DFT results

Within DFT-r2SCAN, the F-F pair (F off-centre on a vacant Al site) in Al (Fm-3m) (108-site supercell) (remark: this method missed its lab check on indium's pairs in Cu and Ag; may include binding to the vacancy beside F; the two sharing one site, which wasn't tried, may be lower; the interaction reaches far, so further shells and periodic images may matter) is found to have a binding energy of the lowest-energy configuration found (positive = attractive) of 1.115 eV.

Within r2SCAN + Landauer transport, the Σ3(33-2)/(-1 -1 14)[1-10] asymmetric tilt GB in bcc Mo (remark: this method missed its lab check; may not be converged) is found to have a specific resistance (resistance × area) of 0.858 fΩ m², an average reflection probability R for electrons incident from the (33-2) grain of 50.5 %, an average reflection probability R for electrons incident from the (-1 -1 14) grain of 51.8 % and a specific Landauer conductance (per unit area) of 0.5962 ×10¹⁵ S/m².

gaseous GaH2(OtBu) (name: (tert-butoxo)dihydridogallium) was studied in PBE0-D3(BJ)//ωB97X-D3(BJ) (remark: not checked against measurements), where its vertical IP equals 9.60 eV, its adiabatic ionization energy equals 8.79 eV, its EA_adiab equals 0.29 eV and its vertical detachment energy of the anion equals 1.17 eV.

Within LAK ΔSCF on r2SCAN geometries, an O atom (neighbours Zn at 1.93 Å (which has 4 O), Zn at 1.95 Å (4 O), Zn at 1.99 Å (4 O), Zn at 2.03 Å (3 O); 2.96 Å from the defect) at an O vacancy (charge 0; the missing O was bonded to 1 In, 1 Ga and 1 Zn; nearest metals In at 1.1 Å, Zn at 1.8 Å, Ga at 2.9 Å, Zn at 3.1 Å and Zn at 3.3 Å) in amorphous In-Ga-Zn oxide (In:Ga:Zn = 1:1:4) (remark: not checked against measurements; a learned potential made the glass) is found to have an O 1s chemical shift in binding energy, referenced to the average of all O sites in the defect-free film of 0.11 eV.

the intermediate formed during F⁻-induced Si–O scission of the SiO2 model cluster Si(OH)F2-OSiH3 in water (no further explicit waters, etchant at 1 mol/L, associative path; at this point: adduct) was studied in ωB97M-V/SMD//B3LYP-D4, where its Si(central)–O(leaving) Wiberg index equals 0.67, its charge of the central Si in Knizia's intrinsic atomic orbital scheme equals 2.00 e and its net atomic charge of the leaving O from IAO population analysis equals -1.03 e.

Within optB88-vdW//rev-vdW-DF2, the decomposition of CH2NH2* into CHNH2* and H* over Si/Ti-terminated TiSi2(131) in the C54 phase (lattice constants ordered a < b < c) (remark: the same calculation in rev-vdW-DF2 missed its lab check) is found to have a barrier height from the adsorbed reactant to the transition state of 0.93 eV.

Within (RPA+rSE)@PBEsol//r2SCAN+rVV10, the reaction HCl(g) → HCl(surface, split or whole) on hydroxylated (-111) surface of monoclinic HfO2 (2.3 μ1-OH and 2.3 bridging OH per nm²) with 1.5 HCl per nm² adsorbed (1.31 nm² surface cell) (remark: not checked against measurements; rSE may overbind here) is found to have a mean energy of reaction for building up this coverage from zero of -1.76 eV.

Within CCSD(T)//ωB97X-D3(BJ), the gas-phase ion-pair formation e⁻ + TeH(iPr) → TeH⁻ + iPr⁺ + e⁻ (remark: not checked against measurements) is found to have a 0 K thermochemical threshold energy of 7.48 eV.